DFT results

When the isolated neutral In–Os diatomic system (state: lowest found, energy reference: free atoms) is calculated with scalar-relativistic ωB97M-V (remark: not checked against measurements), the two-body interaction energy at 0.4 Å separation is 8211.0 eV, the two-body interaction energy at 0.45 Å separation is 5683.0 eV, the two-body interaction energy at 0.5 Å separation is 4056.6 eV, the two-body interaction energy at 0.6 Å separation is 2219.1 eV, the two-body interaction energy at 0.7 Å separation is 1271.5 eV and the two-body interaction energy at 0.8 Å separation is 745.3 eV.
We ran RPBE//r²SCAN+rVV10 on the etch step Cl2(g) → Cl (held as an anion, near the surface but with no covalent bond to it) + Cl (on the site's own Si and its neighbour Si), with the surface's Si-Si (the named bond) parted (the first reaction of Cl2 near the Si-Si dimer bond of (*Ge)2(*SiCl)SiCl; Ge in place of two of the site's Si neighbours) on Si(100)-(2×1):Cl with one Cl on each dimer atom (surface unit cell of 1.18 nm²) (remark: not checked against measurements) and found that its adsorption energy E_ads prior to reaction, with negative values for exothermic adsorption is 0.11 eV and its energy of reaction, separated reactants to product is 0.83 eV.
We ran r²SCAN+rVV10 on rock salt ZnO (no applied stress or strain) and found that its volume per cation is 19.24 Å³.
We ran r²SCAN + transition-state theory with a kT/h prefactor on near-interface regular Hf–O bond, a-HfO2 on a-SiO2 (2.1 Å into the amorphous HfO2 from interface 1, total charge 0, reaction: Hf-O + H2 → Hf-H + H-O) (remark: one path at one site in one model; not checked against measurements) and found that its log10 of the zero-point-energy-corrected forward reaction frequency in Hz (s⁻¹) at 125 °C is -12.2, its log10 of the zero-point-energy-corrected forward reaction frequency in Hz (s⁻¹) at 400 °C is -1.7, its log10 of the ZPE-corrected reverse rate constant in s⁻¹ at 125 °C is 10.9 and its log10 of the ZPE-corrected reverse rate constant in s⁻¹ at 400 °C is 12.0.
When a 3 ML film of MoS2 with layer sequence (AbA)(BcB)(CaC) (stacking written from the bottom layer up, anion sites capitalized, field D/ε0 applied normal to the layers, positive toward the top, no relaxation in the field, top vacuum referenced to bottom vacuum after subtracting the applied potential ramp) is calculated with DFT-LDA (remark: not checked against measurements), the ΔV at D/ε0 = 2 V/nm is 2951.8 mV.
When thermal AB-cycle ALD of WSi2 (A = WOCl4, B = Si3H8) on Si-terminated tetragonal WSi2(112) (doses: 10 Pa for 2 s then 100 Pa for 10 s, with 5 s purges) is calculated with a mean-field microkinetic model on RPBE//rev-vdW-DF2 (worse than guessing on published processes) (remark: this model missed its lab check; some by-products' volatility is assumed; saturation is unsure, as dense layers rebuild the surface; no growth of WSi2, with solid SiO2 favoured; that may be false, as this functional puts deposition too far uphill), the net Si atom uptake per ALD cycle at 100 °C is 0.00 atoms/nm², the net W atom uptake per ALD cycle at 100 °C is 0.00 atoms/nm², the net Si atom uptake per ALD cycle at 200 °C is 0.00 atoms/nm² and the net W atom uptake per ALD cycle at 200 °C is 0.00 atoms/nm².
When Hacac adsorbed on Mo(110) (Hacac: acetylacetone (enol)) is calculated with r²SCAN+rVV10//rev-vdW-DF2 (remark: the same calculation in rev-vdW-DF2 missed its lab check on binding energies), the harmonic Gibbs free energy of adsorption at 10 Pa and 200 °C is -1.46 eV, the harmonic Gibbs free energy of adsorption at 10 Pa and 300 °C is -1.13 eV and the harmonic Gibbs free energy of adsorption at 10 Pa and 400 °C is -0.82 eV.
We ran DFT (r2SCAN) on Zn0.67Mg0.33O, layered hexagonal, buckling suppressed by constraint, Sr dopant on 8.33% of cation sites (unstressed, disorder represented by a single Zn28Mg16Sr4O48 quasirandom cell) (remark: the same calculation in HSE06 missed its lab check) and found that its calculated band-gap energy (counting any defect levels) is 2.00 eV.
We ran r²SCAN+rVV10//rev-vdW-DF2 on the reaction 3 Ir(CH2CHCH2)(CO)3(g) + 5 SiH3N(CH3)2(g) → Ir3Si5(s) + 3 CH3CHCH2(g) + 5 CH3NCH2(g) + 9 CO(g) + 17/2 H2(g) (remark: this method missed its lab check, putting depositions too far uphill) and found that its reaction energy (electronic) is 6.48 eV, its ΔrG at 200 °C, pi = 1 bar for every gas is -5.82 eV, its ΔrG at 300 °C, pi = 1 bar for every gas is -8.08 eV and its ΔrG at 400 °C, pi = 1 bar for every gas is -10.34 eV.
When CoSi2 in No. 225 (fluorite phase, relaxed tensile test along [111], constant confining pressure of 4 GPa, σ and ε referenced to the hydrostatically compressed crystal) is calculated with DFT (r2SCAN) (remark: the structure may change to another form before the highest stress), the length of the most stretched Si–Si bond at 22.5% tensile strain is 3.069 Å.
We ran r²SCAN-D4 on a saddle from the learned potential OrbMol-v2 on the gas-phase oxidative addition Ir(MeCp) + H2 → IrH2(MeCp) (remark: not checked against measurements; DFT didn't confirm this saddle; strong spin-orbit coupling is left out) and found that its transition-state electronic energy relative to the separated reactants (triplet path) is 10.7 kJ/mol.
When an O atom (neighbours Ga at 1.91 Å (which has 4 O), Zn at 1.97 Å (5 O), Zn at 2.05 Å (4 O), Zn at 2.10 Å (4 O)) in amorphous In-Ga-Zn-O (In:Ga:Zn = 1:2:1) (melt-quench model no. 2, without defects, 1 eV smearing, energy calibration from the experimental ZnO peak position) is calculated with r²SCAN with half a core hole (remark: not checked against measurements; a learned potential made the glass), the O K-edge XAS peak cross-section (1st of 3 peaks) is 1.14 Mb, the O K-edge XAS intensity at the top of peak 2 of 3 (as a cross section) is 1.34 Mb and the absolute height of the 3rd of 3 oxygen K-edge absorption peaks is 0.53 Mb.
When the isolated neutral Al–Zn diatomic system (μ < 0 if Zn is δ−, lowest-energy electronic solution found) is calculated with scalar-relativistic r²SCAN, the dipole moment μ at an interatomic distance of 0.2 Å is 0.08 D, the dipole moment μ at an interatomic distance of 0.25 Å is -4.85 D, the dipole moment μ at an interatomic distance of 0.3 Å is -4.24 D, the dipole moment μ at an interatomic distance of 0.35 Å is -1.75 D, the dipole moment μ at an interatomic distance of 0.4 Å is 0.54 D and the dipole moment μ at an interatomic distance of 0.45 Å is 1.43 D.
When the electron-attachment-induced fragmentation of vapor-phase SiClBrI2 into SiBrI2⁻ and neutral Cl is calculated with ωB97M-V//ωB97X-D3(BJ) (remark: not checked against measurements), the thermodynamic threshold energy at 0 K is 1.11 eV.
When acid hydrolysis of the Nb–O bond in the Nb2O5 cluster model NbO(OH)2-ONbO(OH)2 by aqueous H3O⁺ (3 more waters included explicitly, 1 mol dm⁻³ etchant, proceeds by hydrolysis) is calculated with ωB97M-V/SMD//B3LYP-D4 (remark: this method missed its lab check; in ωB97M-V/SMD it lies below a neighboring minimum, so is no barrier from that side; includes the metal's uptake of water; the metal may hold too few waters; forms with a further bridge, which can be much lower, were left out), the Gibbs free energy of activation for Nb–O bond cleavage at 25 °C relative to the separated reactants is 34.0 kJ mol⁻¹.
When the Sn-O scission intermediate (SnO2 model cluster: Sn(OH)2F-OSn(OH)3, etchant: F⁻, solvent: water) (3 further explicit waters, etchant at 1 mol/L, a path on which the metal first binds the new group; at this point: with the bond whole and a new group other than water on the metal) is calculated with B3LYP-D4/C-PCM, the interatomic distance r(Sn-O) for the bond to the departing group is 2.165 Å.